Within r²SCAN, a Ga atom (neighbours O at 1.81, 1.87 and 1.89 Å; nearest metal In at 2.93 Å; 2.34 Å from the defect) with the most spin in its sphere at an O vacancy holding one H (charge 0; as H on metal; the missing O was bonded to 1 In, 1 Ga and 2 Zn; nearest metals Zn at 1.7 Å, In at 2.1 Å, Ga at 2.3 Å, Zn at 2.4 Å and In at 3.4 Å) in amorphous InGaZnO4 (cooled at 270 K/ps) (remark: a learned potential made the glass; it may ionize in a larger cell; this form is never the stable one in HSE06) is found to have a spin-up minus spin-down s-electron count in the atomic PAW sphere of 0.075 electrons, a p component of the local spin magnetization in the PAW sphere of 0.081 electrons and a local d spin magnetization in the PAW sphere of 0.013 electrons.